crystal	symmetry	case	functional	hole drift mobility along the second-best axis at T = 300 K from AMSET [cm² V⁻¹ s⁻¹]	ratio of POP to total scattering rate for holes in the pristine crystal at T = 300 K [%]	hole POP scattering rate at 300 K (undoped crystal) [per ps]	hole mobility at p = 10¹⁹ cm⁻³ and 300 K (AMSET) [cm² V⁻¹ s⁻¹]	AMSET electrical conductivity at 300 K for a hole concentration of 10¹⁹ cm⁻³ [S/cm]	figure of merit zT at 300 K and optimal hole doping, using an assumed value of κ<sub>l</sub>
antiperovskite Sr3SbN	Pm-3m	temperature: 300, carriers: holes, doping: 19	DFT (r2SCAN)	51	99	86.0	94	150	0.17